First-principles data

amorphous SiOₓ with x = 1.75 (modelled as Si40O70), reaction Si-O + HBr → Si-Br + H-O of one molecule with one Si-O bond, at one 1.65 Å bond picked for a low transition state, with the attacked Si bonded to 3 O and 1 Si, and the leaving O to 2 Si at an angle of 135° to the bond by rev-vdW-DF2 on r2SCAN+rVV10 geometries (remark: barely checked against measurements; the glass is a bond-switching model; probably about 0.2 eV too low, to judge by coupled cluster on molecules) => transition-state energy relative to the gas-phase molecule and pristine glass 0.31 eV, ΔE‡ relative to the molecule's lowest minimum beside the bond 0.38 eV
ZnF$_{2}$(110) with a single ZnF$_{2}$ unit added, ligand transfer F* + HCl → Cl* + HF, which hands Cl to the added Zn atom (originally bonded to 5 F), 1.65 nm² surface cell by HSE06-D3(BJ)//r2SCAN+rVV10 (remark: r2SCAN+rVV10 missed its lab check on barriers; a more strongly bound state lies off this path; the product has a lower form) => effective barrier including desorption, defined as the largest rise from any state to a later state 0.72 eV
rock-salt magnesium oxide, zinc-on-magnesium substitution (Zn$_{\mathrm{Mg}}$), charge +1, spin 1/2, about D2h symmetry, nucleus: O with 5 Mg at 2.09 to 2.11 Å and 1 Zn at 2.13 Å, 2.94 Å from the atom with the most spin, mean of 2 alike by PBEsol on HSE06 geometries (remark: not a gapped ground state in this method) => ¹⁷O isotropic hyperfine coupling constant 0.75 MHz, electron–nuclear dipolar coupling constant T for ¹⁷O (A∥ = A$_{iso}$ + 2T) -3.27 MHz, ¹⁷O NQCC -1.57 MHz, ∫(ρ↑ − ρ↓) dV over the atom's Voronoi cell 0.021 electrons
GeS$_{2}$ in the amorphous state, reaction S-S + NH3 → S-NH2 + H-S of one molecule with one S-S bond, typical-bond average, N = 3 by r2SCAN on r2SCAN+rVV10 geometries (remark: barely checked against measurements; a learned potential made the glass; probably about 0.2 eV too low, to judge by coupled cluster on molecules; many such bonds gave no path; at some sites it includes the molecule's move from another atom, where it may react more easily) => ΔE‡ relative to the molecule's lowest minimum beside the bond 2.21 eV
Mg and W co-doped wurtzite AlN (12.5% and 4.17% of cation sites, respectively), fully relaxed, one Al$_{40}$Mg$_{6}$W$_{2}$N$_{48}$ SQS, uniform switching through the layered hexagonal (P6_3/mmc) structure by PBEsol (remark: not checked against measurements) => ferroelectric switching energy barrier 110.1 meV per formula unit, relative energy of the reversed state (initial state = 0, dopants not redistributed) 3.0 meV per formula unit, ½ΔP on switching, c-axis component 124.9 μC/cm2
bare θ-TaN(0001), ending in Ta, surface Ta atom (bonded to 3 N, and to Mo and Cl of the adsorbate; level with the adsorbate-free surface's top heavy atom) beside reacted MoO2Cl2 (split into ClMo (on Ta), 2 × O (on Ta) and Cl (on Ta)), at a coverage of 1.12/nm² by r2SCAN ΔSCF on r2SCAN+rVV10 geometries (remark: its lab check passed, but had no case like this; the surface is metastable, as it has a lower form; its calibration, in a metal, may not carry over; other products may be lower) => BE(Ta 4f7/2) relative to the Fermi edge with single-line experimental calibration 22.50 eV
wurtzite cadmium selenide, platinum interstitial (Pt$_{\mathrm{i}}$), μ$_{i}$ = μ$_{i}$(pure element) for every species by rev-vdW-DF2 with HSE06 band edges (remark: a lower state may be missing; not checked against measurements) => midgap formation energy 1.79 eV, preferred defect charge q with the electron chemical potential at mid-gap 0.00 e
a single Pd adatom at an A step (with a square microfacet) of Ni(111) by r2SCAN+rVV10 (remark: this method missed its lab check on barriers) => E$_{d}$ on the upper terrace (hop mechanism) 0.100 eV, diffusion barrier for hopping along the lower step edge 0.459 eV, step-descent barrier by hopping, from the upper step edge 0.725 eV, ΔE$_{ES}$ for the hopping mechanism, E$_{TS}$(descent) − E$_{TS}$(terrace) 0.661 eV, E$_{a}$ for step descent by exchange (initial state at the upper step edge) 0.396 eV, Ehrlich–Schwoebel barrier for exchange (step-descent saddle energy minus terrace saddle energy) 0.332 eV
LaF$_{3}$(0001) surface, reaction La(acnac)2* + F* + Hacnac(g) → La(acnac)3* + HF(g) (acnac = 4-iminopent-2-en-2-olate) at a top La atom (originally bonded to 9 F), 1.33 nm² surface cell by ωB97M-V//r2SCAN+rVV10 (remark: not checked against measurements; a state may be metastable; crowded by its periodic images) => reaction energy of ligand uptake 1.18 eV
Al$_{4}$Sb$_{3}$As [P$\bar{4}$3m, no. 215], cadmium-on-aluminum substitution (Cd$_{\mathrm{Al}}$), ordered alloy by r2SCAN+rVV10 => unpaired electron number in the q = 0 state 1, unpaired electron number in the q = -1 state 0.0
gas-phase ligand-exchange reaction PtHCl(CO)$_{2}$ + BH$_{3}$ → PtH$_{2}$(CO)$_{2}$ + BH$_{2}$Cl by ωB97X-D3(BJ) => length of the reacting Pt–Cl bond in the first reactant 2.29 Å, Mayer bond order of the first reactant's reacting platinum–chlorine bond 0.80, Hirshfeld charge of Pt in the first reactant 0.22 e, internuclear distance of the reacting B–H bond in the second reactant 1.20 Å, Mayer bond order (MBO) of the reactive B–H bond in the second reactant 0.98, boron partial charge in reactant 2 (Hirshfeld scheme) 0.18 e
amorphous In-Ga-Zn oxide (In:Ga:Zn = 4:1:1), Ga atom (bonded to 4 O; 3.20 Å from the defect) at an O vacancy (charge +2; the missing O was bonded to 2 In, 1 Ga and 1 Zn; nearest metals Zn at 2.2 Å, Ga at 2.3 Å, In at 2.5 Å, In at 2.5 Å and Ga at 3.2 Å) by HSE06 on r2SCAN geometries (remark: such values missed their lab check; a learned potential made the glass; includes a lasting rearrangement of the glass) => ⁷¹Ga QCC (C_Q) 14.1 MHz
Mn_6 adsorbed on pristine β-Si$_{3}$N$_{4}$(0001), without surface reaction by r2SCAN+rVV10 (remark: this method missed its lab check; an atom lies within the surface; the program warned about an electronic state; the surface is metastable, as it has a lower form; the flat form isn't level) => relative energy of the upright or heaped isomer with respect to the flat-lying isomer 0.89 eV
a Si dangling bond (backed by three Si) near the interface of SiO2 on Si(001) (model 3), 0.8 Å into the Si from interface 2, total charge 0, reaction: Si• + NH3 → Si-NH2 + H by r2SCAN+rVV10 (remark: one path at one site in one model; the bonds that change differ from those named; the released atom ends up bonded, not free; the products have a lower arrangement; not checked against measurements) => E$_{a}$,rev 0.74 eV
amorphous In2O3, O atom (bonded to 4 In; 3.44 Å from the defect) at interstitial H (charge -1; as H on metal; nearest metals In at 2.0 Å, In at 2.1 Å, In at 2.4 Å, In at 2.8 Å and In at 3.3 Å) by LAK on r2SCAN geometries (remark: such values missed their lab check; a learned potential made the glass; usually not the lowest form at this charge) => oxygen-17 quadrupolar coupling C_Q -2.01 MHz
monoclinic P21/c HfO$_{2}$ co-doped with Al (9.38%) and V (9.38%) on the cation sublattice, zero stress, one Hf$_{26}$Al$_{3}$V$_{3}$O$_{64}$ special quasirandom structure (SQS) by LDA => mean static dielectric constant at fixed strain 20.6, ε$_{min}$^S (static, smallest principal value) 15.8, intermediate principal static dielectric constant at constant strain 21.9, largest eigenvalue of the static dielectric tensor at fixed strain 24.1
cubic lanthana [Ia$\bar{3}$, no. 206], tungsten-on-lanthanum substitution (W$_{\mathrm{La}}$), 24d Wyckoff site with 6 oxygen neighbors, average site–O distance 2.45 Å by DD-RSH-CAM (remark: this charge state isn't settled) => shortest W–O bond length, q = -3 1.93 Å, displacement of W from the lattice site in charge state -3 1.14 Å
otherwise H-terminated GaN(0001), reaction B(C2H5)3(g) + NH2* → NH(B(C2H5)2)* + C2H6(g) (exchange with a surface group; the two bonds swap partners) at a surface Ga atom, 0.75 ML H coverage, H on an adjacent Ga, 1.05 nm² surface cell by rev-vdW-DF2//r2SCAN+rVV10 (remark: not checked against measurements; the surface rearranged as it relaxed) => forward barrier from an intermediate state 1.58 eV, E$_{TS}$ − E(separated reactants) -0.13 eV, barrier for the back reaction of the adsorbed products 1.19 eV
H$_{2}$* → 2 H* on the Si-terminated (112) surface of tetragonal WSi$_{2}$ with 9.6 preadsorbed H atoms per nm², surface cell area 1.24 nm² by harmonic transition-state theory on optB88-vdW//rev-vdW-DF2 (remark: the same calculation in rev-vdW-DF2 missed its lab check on clean surfaces' barriers; the layer rearranges into a higher form than its reference, and a lower one may exist) => lg(k$_{rev}$/s⁻¹) at 300 °C, site-normalised, unit coverages 1.9
diffusion of the Ru self-interstitial along the Σ3 (112)[1-10] symmetric tilt grain boundary in CsCl-type RuAl by PBEsol (remark: not checked against measurements; the defect's lowest form includes an antisite, and might come apart) => migration barrier along [1$\bar{1}$0] 0.53 eV, migration barrier along [11$\bar{1}$] 1.17 eV, lowest-direction migration energy relative to bulk 0.46 eV, migration barrier in the easiest direction minus the bulk's, plus the segregation energy -0.80 eV
diamond cubic silicon [Fd$\bar{3}$m, no. 227], pair made of a silicon self-interstitial and a substitutional arsenic atom (Si$_{\mathrm{i}}$–As$_{\mathrm{Si}}$), overall spin moment 1 μB when the defect charge is +2, 0 μB when it is +1, metastable arrangement when it is +1 by HSE06 (remark: one charge is never the lowest (negative U); it has rearranged away from the named sites; the pair isn't bound at some charges; from an extrapolated curve; such barriers missed their lab check, and real ones can be far lower) => classical thermal barrier for hole capture from the 1D configuration-coordinate model, starting charge state +1 0.01 eV
one Ag adatom at the A step of Cu(111), the step with a square microfacet by r2SCAN+rVV10 (remark: this method missed its lab check on barriers) => E$_{d}$ on the upper terrace (hop mechanism) 0.050 eV, diffusion barrier for hopping along the lower step edge 0.211 eV, step-descent barrier by hopping, from the upper step edge 0.538 eV, ΔE$_{ES}$ for the hopping mechanism, E$_{TS}$(descent) − E$_{TS}$(terrace) 0.505 eV, E$_{a}$ for step descent by exchange (initial state at the upper step edge) 0.534 eV, Ehrlich–Schwoebel barrier for exchange (step-descent saddle energy minus terrace saddle energy) 0.501 eV
the gas-phase protolysis MoOCl4 + CH3CH2OH → MoO(CH3CH2O)Cl3 + HCl by transition-state theory with Eckart tunneling on r2SCAN-D4//ωB97X-D3(BJ) (remark: the same calculation in ωB97M-V missed its lab check on rates) => log10 k at 100 °C (high-pressure limit, k in cm³ molecule⁻¹ s⁻¹) -13.4, log10 k at 200 °C (high-pressure limit, k in cm³ molecule⁻¹ s⁻¹) -13.7, log10 k at 300 °C (high-pressure limit, k in cm³ molecule⁻¹ s⁻¹) -13.9, log10 k at 400 °C (high-pressure limit, k in cm³ molecule⁻¹ s⁻¹) -14.0
C at the Σ11 (332)[1$\bar{1}$0] STGB in bcc W, one impurity atom per 0.94 nm² by r²SCAN (remark: not checked against measurements) => free-surface segregation energy from an interstitial site in bulk W (negative if bound), solute left where the cleavage finds it -2.10 eV